Task: estimate the rev-vdW-DF2 result for VPtS4 [Cm, no. 8] (uud state).
Answer: largest spin moment on one atom 0.733 μB, energy relative to the parallel start 26.35 meV per V atom, density of states within about 0.4 eV of the Fermi level 0.509 states/eV per atom and spin polarisation near the Fermi level 12.67 %

Q: What does PBEsol+U give for Li2NiO2 [P-3m1] (spins 120° spiral)?
A: The largest spin moment on one atom is 1.729 μB and the energy relative to the parallel start is 12.21 meV per Ni atom.